Computed values

With PBE+D3(BJ), we obtain for NbMo3S8 (Imm2) (+2.4% biaxial strain in the (010) plane) a strain energy per atom of 16.17 meV/atom and a mean biaxial stress (tension positive) of 5.897 GPa.